{"compound": "Ti at the Σ3 (111)[1-10] symmetric tilt grain boundary in bcc W", "system": "substituting for W 2.9 Å from the boundary plane, one solute atom per 0.70 nm²", "method": "r2SCAN", "remark": "this method missed its lab check", "impurity segregation energy with respect to the substitutional position in bulk W (negative = attractive) [eV]": 0.23}